We ran ωB97M-V/C-PCM//B3LYP-D4 on the aqueous cleavage of the Hf-N bond of Hf(OH)3-NHHf(OH)3 (a cluster model of the oxidised surface of a nitride of Hf) by H3PO4 (3 further explicit waters, etchant at 1 mol/L, an alternative to the lowest path found, a path on which the metal first binds the new group) (remark: this method missed its lab check; rough, as a constrained structure stands in for a saddle; the metal has fewer neighbors than in many solids, so may react far more easily than its film; the metal may hold too few waters; ωB97M-V's barriers on metals are below measured ones; forms with a further bridge, which can be much lower, were left out) and found that its Gibbs energy of activation at 25 °C taken as the largest increase from the reactants or any preceding minimum is 71.9 kJ mol⁻¹.

When the aqueous-phase attack of the HF2⁻ ion that cleaves the Si–N bond of Si(NH2)2(OH)-NHSiH3 (a cluster representing silicon nitride) (3 additional explicit H₂O, etchant at 1 mol L⁻¹, alternative pathway (associative) rather than the lowest found) is calculated with r2SCAN-D4/SMD//B3LYP-D4 (remark: this method missed its lab check; ωB97M-V's Si-N barriers are far below those from measured etch rates), the Gibbs energy of activation at 25 °C taken as the largest increase from the reactants or any preceding minimum is 74.8 kJ mol⁻¹.

When the aqueous-phase attack of the OH⁻ ion that cleaves the Si–N bond of SiH(OH)2-NHSiH3 (a cluster representing silicon nitride) (3 additional explicit H₂O, etchant at 1 mol L⁻¹, alternative pathway (associative) rather than the lowest found) is calculated with r2SCAN-D4/SMD//B3LYP-D4 (remark: this method missed its lab check; ωB97M-V's Si-N barriers are far below those from measured etch rates), the Gibbs energy of activation at 25 °C taken as the largest increase from the reactants or any preceding minimum is 47.6 kJ mol⁻¹.

When the aqueous oxidation of the Si-Si bond of SiH2(SiH3)-SiH3 (a cluster model of silicon) by H2O2 with H3O⁺ (3 further explicit waters, etchant at 1 mol/L, its parts already together, one-step oxidation) is calculated with ωB97M-V/SMD//B3LYP-D4 (remark: this method missed its lab check; probably too high, as this functional overestimates saddles with a long O-O bond), the Gibbs energy of activation at 25 °C taken as the largest increase from the reactants or any preceding minimum is 140.3 kJ mol⁻¹ and the base-10 logarithm of the per-bond Eyring rate in s⁻¹ at 25 °C and a pre-associated etchant concentration of 1 mol L⁻¹ is -11.8.

When the aqueous cleavage of the Si-O bond of SiF2-O in the ring SiF2O(SiH2O)2 (a cluster model of strained SiO2) by water (pure water, 3 explicit water molecules added, associative alternative to the lowest pathway identified) is calculated with PBE0-D3(BJ)/SMD//B3LYP-D4 (remark: this method missed its lab check), the Gibbs energy of activation at 25 °C taken as the largest increase from the reactants or any preceding minimum is 40.0 kJ mol⁻¹.

When the reaction SiH2(OH)-SiH3 + HF2⁻ (Si-Si cleavage, aqueous, Si cluster model) (3 additional explicit H₂O, etchant at 1 mol L⁻¹, alternative pathway (associative) rather than the lowest found) is calculated with LC-ωPBE-D3(BJ)/SMD//B3LYP-D4 (remark: this method missed its lab check), the Gibbs energy of activation at 25 °C taken as the largest increase from the reactants or any preceding minimum is 85.2 kJ mol⁻¹.

When the aqueous cleavage of the Si-O bond of Si(C2H5)(OH)2-OSiH3 (a cluster model of a low-k film or a silane's monolayer) by HF2⁻ (3 further explicit waters, etchant at 1 mol/L, associative path) is calculated with r2SCAN-D4/SMD//B3LYP-D4 (remark: this method missed its lab check; a lower path may exist), the Gibbs energy of activation at 25 °C taken as the largest increase from the reactants or any preceding minimum is 56.3 kJ mol⁻¹ and the log10 of the Eyring rate constant per bond (s⁻¹) at 25 °C and 1 M etchant is 2.9.

We ran r2SCAN-D4/SMD//B3LYP-D4 on the aqueous Si(OSiH3)(NH2)2-NHSiH3 + HF reaction (Si–N cleavage, silicon oxynitride cluster model) (3 additional explicit H₂O, etchant at 1 mol L⁻¹, alternative pathway (associative) rather than the lowest found) (remark: this method missed its lab check; ωB97M-V's Si-N barriers are far below those from measured etch rates) and found that its Gibbs energy of activation at 25 °C taken as the largest increase from the reactants or any preceding minimum is 75.2 kJ mol⁻¹.